First-principles data

[DFT (PBEsol)] Rb4Cd2PbSn [Amm2]: average volume per atom = 41 Å^3/atom
[SOGGA] CrFeMnNi5 [Immm] (remark: doubtful): average volume per atom = 11 Å^3/atom
[MACE-MPA-0+D3(BJ) (machine-learned potential)] As3Ga3In3P2Sb [P1]: average volume per atom = 26 Å^3/atom
[rVV10] Si2SSe3 [C2/m]: average volume per atom = 27 Å^3/atom
[HSE06 hybrid DFT] ordered In0.5Ga0.5 [Cmmm]: average volume per atom = 23 Å^3/atom
[DFT (PBEsol)] FePdPt3 [Cm]: average volume per atom = 14 Å^3/atom
[r2SCAN meta-GGA] Cd2Pb2Se5Sn [R-3m]: average volume per atom = 26 Å^3/atom
[r2SCAN meta-GGA] Ag2AlCoS4 [C2]: average volume per atom = 21 Å^3/atom
[DFT (PBEsol)] Cu2NiPd3 [P4/mmm]: average volume per atom = 13 Å^3/atom
[PET-MAD-S 1.6 (machine-learned potential)] Pd2Au [C2/c]: average volume per atom = 16 Å^3/atom
[DFT (PBEsol)] Au5Cu6Zn [Immm]: average volume per atom = 14 Å^3/atom
[PET-OMAD-S (machine-learned potential)] ordered Cd0.5Zn0.5PbAs2 [I-4]: average volume per atom = 28 Å^3/atom
[HSE06 hybrid DFT] CoHfInIr [Imm2]: average volume per atom = 16 Å^3/atom
[r2SCAN meta-GGA] ordered In0.6Ga0.4P0.4As0.6 [C2]: average volume per atom = 25 Å^3/atom
[PET-MAD-S 1.6 (machine-learned potential)] K2MgSe4Zr [P2/m]: average volume per atom = 26 Å^3/atom
[PET-MAD-S 1.6+D3(BJ) (machine-learned potential)] ordered CuAlTe0.75Se0.25S [P1]: average volume per atom = 21 Å^3/atom